Calculated properties

rutile TiO2 with 1 Ta for Ti and 1 N for O in 8 formula units (lowest arrangement found, stress-free, space group Cm, the ideal rutile cell's axes a ≤ b) was studied in DFT (PBEsol) (remark: not checked against measurements; undoped rutile TiO2 comes out much too soft; includes local shifts around the defects), where its average polar displacement of Ti along a equals 0.013 angstrom, its mean polar off-centring of titanium along the b axis equals 0.013 angstrom and its avg. Ti polar shift ∥ c equals 0.000 angstrom.

r-TiO$_{2}$ (rutile phase) ((111) film clamped to the lattice of SnO2, space group Cc, the ideal rutile cell's axes a ≤ b) was studied in DFT (PBEsol) (remark: not checked against measurements; undoped rutile TiO2 comes out much too soft), where its average polar displacement of Ti along a equals 0.097 angstrom, its mean polar off-centring of titanium along the b axis equals 0.097 angstrom and its avg. Ti polar shift ∥ c equals 0.085 angstrom.